crystal	space group	system	method	remark	result
tetragonal MgNiO2	I41/amd	temperature: 300, mass of: Mg, mass: 58.7	Boltzmann equation in r²SCAN+U, with Mg's mass set to 58.7	without scattering by spins	directionally averaged κL at 300 K from the r2SCAN+U phonon BTE with one element's mass altered 38.57 W/(m·K); phonon thermal conductivity κph in the best heat-conducting direction at 300 K with the mass of one atomic species altered (Boltzmann transport, r2SCAN with a Hubbard U correction) 39.48 W/(m·K); κ_lat along the lowest-conductivity axis (T = 300 K, BTE, r²SCAN+U, mass of one atomic species changed) 36.76 W/(m·K); ratio of highest to lowest directional lattice thermal conductivity at 300 K from the Boltzmann transport equation with r2SCAN+U and a modified atomic mass for one element 1.07; r2SCAN+U BTE mean phonon thermal conductivity κph at 300 K with no isotope disorder and the mass of one element substituted 39.83 W/(m·K); lattice thermal conductivity along the a axis at 300 K from the Boltzmann transport equation using r²SCAN+U, with the mass of one element altered 39.48 W/(m·K)
trigonal Nb2V4O9	P-3c1	temperature: 300, grain: 50, mass of: Nb, mass: 181.0	Boltzmann equation in r²SCAN+U, with Nb's mass set to 181	without scattering by spins	directionally averaged κL at 300 K from the r2SCAN+U phonon BTE with one element's mass altered 7.89 W/(m·K); phonon thermal conductivity κph in the best heat-conducting direction at 300 K with the mass of one atomic species altered (Boltzmann transport, r2SCAN with a Hubbard U correction) 7.95 W/(m·K); κ_lat along the lowest-conductivity axis (T = 300 K, BTE, r²SCAN+U, mass of one atomic species changed) 7.78 W/(m·K); ratio of highest to lowest directional lattice thermal conductivity at 300 K from the Boltzmann transport equation with r2SCAN+U and a modified atomic mass for one element 1.02; r2SCAN+U BTE mean phonon thermal conductivity κph at 300 K with no isotope disorder and the mass of one element substituted 7.93 W/(m·K); lattice thermal conductivity along the a axis at 300 K from the Boltzmann transport equation using r²SCAN+U, with the mass of one element altered 7.95 W/(m·K)
tetragonal CaCu2O4	I41/a	temperature: 300, grain: 50, mass of: Ca, mass: 63.5	Boltzmann equation in r²SCAN+U, with Ca's mass set to 63.5	-	directionally averaged κL at 300 K from the r2SCAN+U phonon BTE with one element's mass altered 16.47 W/(m·K); phonon thermal conductivity κph in the best heat-conducting direction at 300 K with the mass of one atomic species altered (Boltzmann transport, r2SCAN with a Hubbard U correction) 19.32 W/(m·K); κ_lat along the lowest-conductivity axis (T = 300 K, BTE, r²SCAN+U, mass of one atomic species changed) 15.04 W/(m·K); ratio of highest to lowest directional lattice thermal conductivity at 300 K from the Boltzmann transport equation with r2SCAN+U and a modified atomic mass for one element 1.28; r2SCAN+U BTE mean phonon thermal conductivity κph at 300 K with no isotope disorder and the mass of one element substituted 16.67 W/(m·K); mean relative phonon linewidth at 300 K (BTE, r2SCAN+U, one element's mass changed) 1.09 %
cubic Mg3VO4	Pm-3m	temperature: 300, mass of: V, mass: 24.3	Boltzmann equation in r²SCAN+U, with V's mass set to 24.3	without scattering by spins	directionally averaged κL at 300 K from the r2SCAN+U phonon BTE with one element's mass altered 45.66 W/(m·K); phonon thermal conductivity κph in the best heat-conducting direction at 300 K with the mass of one atomic species altered (Boltzmann transport, r2SCAN with a Hubbard U correction) 45.66 W/(m·K); κ_lat along the lowest-conductivity axis (T = 300 K, BTE, r²SCAN+U, mass of one atomic species changed) 45.66 W/(m·K); ratio of highest to lowest directional lattice thermal conductivity at 300 K from the Boltzmann transport equation with r2SCAN+U and a modified atomic mass for one element 1.00; r2SCAN+U BTE mean phonon thermal conductivity κph at 300 K with no isotope disorder and the mass of one element substituted 49.50 W/(m·K); lattice thermal conductivity along the a axis at 300 K from the Boltzmann transport equation using r²SCAN+U, with the mass of one element altered 45.66 W/(m·K)
Ag4NiMnAl2O8	P2/m	temperature: 300, mass of: Al, mass: 58.9	Boltzmann equation in r²SCAN+U, with Al's mass set to 58.9	without scattering by spins	directionally averaged κL at 300 K from the r2SCAN+U phonon BTE with one element's mass altered 24.29 W/(m·K); phonon thermal conductivity κph in the best heat-conducting direction at 300 K with the mass of one atomic species altered (Boltzmann transport, r2SCAN with a Hubbard U correction) 27.94 W/(m·K); κ_lat along the lowest-conductivity axis (T = 300 K, BTE, r²SCAN+U, mass of one atomic species changed) 18.82 W/(m·K); ratio of highest to lowest directional lattice thermal conductivity at 300 K from the Boltzmann transport equation with r2SCAN+U and a modified atomic mass for one element 1.48; r2SCAN+U BTE mean phonon thermal conductivity κph at 300 K with no isotope disorder and the mass of one element substituted 24.72 W/(m·K); lattice thermal conductivity along the a axis at 300 K from the Boltzmann transport equation using r²SCAN+U, with the mass of one element altered 19.56 W/(m·K)
rhombohedral NiPd(BO3)2	R-3	temperature: 300, mass of: Pd, mass: 144.0	Boltzmann equation in r²SCAN+U, with Pd's mass set to 144	without scattering by spins	directionally averaged κL at 300 K from the r2SCAN+U phonon BTE with one element's mass altered 28.50 W/(m·K); phonon thermal conductivity κph in the best heat-conducting direction at 300 K with the mass of one atomic species altered (Boltzmann transport, r2SCAN with a Hubbard U correction) 32.70 W/(m·K); κ_lat along the lowest-conductivity axis (T = 300 K, BTE, r²SCAN+U, mass of one atomic species changed) 20.10 W/(m·K); ratio of highest to lowest directional lattice thermal conductivity at 300 K from the Boltzmann transport equation with r2SCAN+U and a modified atomic mass for one element 1.63; r2SCAN+U BTE mean phonon thermal conductivity κph at 300 K with no isotope disorder and the mass of one element substituted 29.97 W/(m·K); lattice thermal conductivity along the a axis at 300 K from the Boltzmann transport equation using r²SCAN+U, with the mass of one element altered 32.70 W/(m·K)
tetragonal CdNiPtO4	P4122	temperature: 300, grain: 50, mass of: Pt, mass: 58.7	Boltzmann equation in r²SCAN+U, with Pt's mass set to 58.7	without scattering by spins	directionally averaged κL at 300 K from the r2SCAN+U phonon BTE with one element's mass altered 12.40 W/(m·K); phonon thermal conductivity κph in the best heat-conducting direction at 300 K with the mass of one atomic species altered (Boltzmann transport, r2SCAN with a Hubbard U correction) 13.56 W/(m·K); κ_lat along the lowest-conductivity axis (T = 300 K, BTE, r²SCAN+U, mass of one atomic species changed) 11.81 W/(m·K); ratio of highest to lowest directional lattice thermal conductivity at 300 K from the Boltzmann transport equation with r2SCAN+U and a modified atomic mass for one element 1.15; r2SCAN+U BTE mean phonon thermal conductivity κph at 300 K with no isotope disorder and the mass of one element substituted 12.62 W/(m·K); lattice thermal conductivity along the a axis at 300 K from the Boltzmann transport equation using r²SCAN+U, with the mass of one element altered 11.81 W/(m·K)
V2SiO4	Fd-3m	temperature: 300, mass of: Si, mass: 72.6	Boltzmann equation in r²SCAN+U, with Si's mass set to 72.6	without scattering by spins	directionally averaged κL at 300 K from the r2SCAN+U phonon BTE with one element's mass altered 35.58 W/(m·K); phonon thermal conductivity κph in the best heat-conducting direction at 300 K with the mass of one atomic species altered (Boltzmann transport, r2SCAN with a Hubbard U correction) 35.58 W/(m·K); κ_lat along the lowest-conductivity axis (T = 300 K, BTE, r²SCAN+U, mass of one atomic species changed) 35.58 W/(m·K); ratio of highest to lowest directional lattice thermal conductivity at 300 K from the Boltzmann transport equation with r2SCAN+U and a modified atomic mass for one element 1.00; r2SCAN+U BTE mean phonon thermal conductivity κph at 300 K with no isotope disorder and the mass of one element substituted 35.81 W/(m·K); lattice thermal conductivity along the a axis at 300 K from the Boltzmann transport equation using r²SCAN+U, with the mass of one element altered 35.58 W/(m·K)